Computed values

Stillinger-Weber (force field) run on Hg7S6Se (R3m, No. 160) (remark: without LO-TO splitting) finished: highest phonon wavenumber at q = 0 (without LO–TO splitting) = 347 cm-1